First-principles data

| crystal | space group | theory | cell volume per atom [Å³/atom] |
|---|---|---|---|
| Sc5Au4In | P4/mmm | PET-OMat-S (machine-learned potential) | 20.3 |
| Sc3O | P6322 | r²SCAN | 17.9 |